Simulation summary

At the r²SCAN+rVV10 level, C22H16N2O2 (space group P-1) shows a bulk modulus of 18 GPa.
According to r2SCAN, Ba2MgPd3As4 (space group P-4m2) has a bulk modulus of 77 GPa.
According to r²SCAN+rVV10, trigonal MgCdSeS (space group P3m1) has a bulk modulus of 57 GPa.
At the r2SCAN level, TaRhGa (space group P63/mmc) shows a bulk modulus of 212 GPa.
At the r2SCAN level, triclinic Sr<sub>8</sub>Rh<sub>2</sub>Pd (space group P-1) shows a bulk modulus of 18 GPa.
According to r²SCAN+U, CaMg14CrO16 (space group Pmmm) has a bulk modulus of 161 GPa.
At the r2SCAN level, tetragonal TaNbRh<sub>2</sub> (space group P4/mmm) shows a bulk modulus of 245 GPa.
At the r2SCAN level, trigonal bismuth oxysulphide (space group P-3m1) shows a bulk modulus of 106 GPa.
At the r2SCAN level, cubic NiRhZn<sub>2</sub> (space group Fm-3m) shows a bulk modulus of 184 GPa.
According to r2SCAN, orthorhombic Ir<sub>2</sub>SnSi (space group Pmmn) has a bulk modulus of 195 GPa.
According to r2SCAN, tetragonal LaAl<sub>4</sub> (space group I4/mmm) has a bulk modulus of 73 GPa.
At the r2SCAN level, tetragonal ZrRuIn<sub>5</sub> (space group P4/mmm) shows a bulk modulus of 96 GPa.
According to r2SCAN, monoclinic Sr<sub>2</sub>Ir(OH)<sub>8</sub> (space group P2<sub>1</sub>/c) has a bulk modulus of 60 GPa.
At the r2SCAN level, tetragonal La<sub>8</sub>SnGe<sub>5</sub> (space group I-4) shows a bulk modulus of 50 GPa.
At the r2SCAN level, trigonal lanthanum(III) fluoride shows a bulk modulus of 113 GPa. When it is measured, the bulk modulus is 104.9 GPa (tysonite).
At the r2SCAN level, tetragonal PtRuO<sub>4</sub> (space group I4<sub>1</sub>md) shows a bulk modulus of 265 GPa.